According to HSE06, CsAu2RhCl6 in R-3 (at 6 GPa) (remark: without LO-TO splitting) has a highest phonon wavenumber at q = 0 (without LO–TO splitting) of 378 1/cm.

At the r2SCAN+rVV10 level, CdMgPd3Si in R3m (uniaxially strained by +1.6% along [1-100], zero transverse strain) shows a density of states within about 0.2 eV of the Fermi energy of 0.203 states/eV per atom.

According to PBEsol, Ba2O6SeSr in Fm-3m has a ΔEf of -2.25 eV/atom.

According to PET-OMAD-S (machine-learned potential), VCuAl2 in P4/mmm has a K0 of 130 GPa.